Task: estimate the PBEsol on HSE06 geometries result for Al on Hf's site next to a vacancy of O in monoclinic HfO2 (P21/c) (charge +2, spin 1/2, on the O site with 3 Hf at a mean 2.08 Å, about C1 symmetry, nucleus: Hf with 7 O at 2.03 to 2.25 Å, 4.69 Å from the atom with the most spin) (remark: the isotropic part lacks core polarization).
Answer: Hf-177 isotropic HFCC 3.15 MHz and ¹⁷⁷Hf dipolar HFC A_dip (A∥ = A_iso + 2A_dip) 1.54 MHz